Calculated properties

- NbSbS2 in #187: LDA formation energy per atom -0.91 eV atom⁻¹
- perovskite CoCaH3: PBEsol formation energy per atom -0.50 eV atom⁻¹
- CaK2SiO4 in #82: r2SCAN formation energy per atom -2.68 eV atom⁻¹
- Sn2Li2Na in #139: r2SCAN total magnetic moment per atom 0.00 Bohr magnetons per atom
- LiSmSe2 in R-3m, carriers: both: a model fitted to full electron-phonon transport (PBEsol, on bands fitted to HSE06's) maximum n-type power factor (direction-averaged, from a model fitted to full matrix elements) 11 μW/(cm K²), maximum p-type power factor (direction-averaged, from a model fitted to full matrix elements) 3.8 μW/(cm K²)
- AlGaCu4Mn2 in #166: r2SCAN, from the Fermi surface ⟨ωp⟩ 6.86 eV
- PdSr2C3 in #10: r2SCAN ρ 5.20 g/cm3, cohesive energy (E_coh) 5.28 eV atom⁻¹, DOS(EF) 0.157 per eV per atom
- CuLi6Si2 in #166: r2SCAN formation energy per atom -0.21 eV atom⁻¹
- Ca2Zn2I in P63/mmc: r2SCAN+rVV10 formation energy per atom -0.76 eV atom⁻¹
- Be4BaO5 in #42: r2SCAN calculated band gap 3.41 eV
- Au2Sr3Te2 in #166: r2SCAN volume 32.6 Å3/atom
- SrSiP2O8 in #147: r2SCAN volume 11.4 Å3/atom
- B2 InPd: r2SCAN+rVV10 total magnetic moment per atom 0.00 Bohr magnetons per atom
- Rb2HfSe3 in C2/c, start: PBE: GW (G0W0 from PBE) calculated band gap 2.95 eV
- Mn2Tl2O7 in #227: r2SCAN+U formation energy per atom -1.43 eV atom⁻¹
- Ac2GeI2 in #166: r2SCAN+rVV10 (remark: or more) electron effective mass in the heaviest direction 50 m₀
- Rh3TlInSe2 in R-3m: r2SCAN ρ 9.70 g/cm3, decomposition energy (negative if stable) 19 meV/atom, cohesive energy (E_coh) 4.11 eV atom⁻¹, DOS(EF) 0.54 per eV per atom
- TaNaS3 in #62: r2SCAN hole effective mass in the heaviest direction 0.59 m₀, VB1–VB2 splitting at the VBM 0.04 eV, smallest vertical gap to the next band up among states near the conduction band edge 0.00 eV, minimum energy spacing between the highest and second-highest valence bands near the band edge 0.00 eV, energy separation between the CBM and the opposite-spin conduction band edge 0.00 eV, magnitude of the exchange splitting of the valence band edge 0.00 eV
- Ba2CaBr6 in P-62m: r2SCAN, of the electrons alone, at long wavelengths refr. index 1.896, double refraction 0.035
- TlIrBr6 in R-3: rev-vdW-DF2 volume 28.3 Å3/atom
- TaHgTlF6 in #216: r2SCAN formation energy per atom -2.80 eV atom⁻¹
- Rb4Te2O3 in #156: r2SCAN calculated Kane energy at the minimum direct band gap 0.50 eV
- BaB2C6 in #42: PBEsol, at 300 K with vibrations vibrationally corrected PBEsol equilibrium volume at room temperature 13.36 Å3/atom
- AgSrCl in #129: r2SCAN, for the best-conducting or the mean polarisation first plasmon energy Ep (best-conducting or mean polarisation) 3.37 eV